Simulation summary

r2SCAN ΔSCF on r2SCAN+rVV10 geometries gives a C atom (bonded to 3 H and N; one of 8 alike) of intact adsorbed Sn(NMe2)4 on bare (111)-oriented iridium surface (surface coverage 0.98 nm⁻²) (remark: not checked against measurements; partly dissociated, with a bond stretched by over 18%; at best metastable, as a reacted form is lower) an initial-state part of the C 1s shift (relative to C bonded to 3 H and N in gaseous Sn(NMe2)4, after adding the adsorbate-free surface's work function) of 1.24 eV.
harmonic transition-state theory on RPBE//rev-vdW-DF2 predicts that Al(acac)(CH3)* → Al(CH3)* + acac* on the Al/Ir-terminated IrAl(110) surface (acac: acetylacetonate) (remark: the saddle has no imaginary mode on a rigid slab; the surface itself rearranges; DFT didn't follow the whole path) has a log10 of the forward rate constant in s⁻¹ (200 °C) of -0.5, a log10 of the forward rate constant in s⁻¹ (300 °C) of 2.0, a log10 of the forward rate constant in s⁻¹ (400 °C) of 3.7 and a log10 of the backward rate constant in s⁻¹ (300 °C, per site at unit coverages) of 5.1.
harmonic transition-state theory on r2SCAN+rVV10//rev-vdW-DF2 predicts that the reaction Ru(C6H6)(chd)* → Ru(chd)* + C6H6* on Ru(0001) precovered with 7.5 O per nm² (1.59 nm² cell, chd: 1,3-cyclohexadiene) (remark: the same calculation in rev-vdW-DF2 missed its lab check on clean surfaces' barriers; DFT didn't follow the whole path; the saddle is mainly another motion than the bond's breaking; may be too fast, as any rise to the separated fragments isn't counted) has a log10 of the forward rate constant in s⁻¹ (200 °C) of -0.3, a log10 of the forward rate constant in s⁻¹ (300 °C) of 1.9 and a log10 of the forward rate constant in s⁻¹ (400 °C) of 3.5.
ωB97M-V without VV10//ωB97X-D3(BJ) gives gaseous Y(OMe)2 (name: dimethoxoyttrium) a dipole moment of 0.04 D.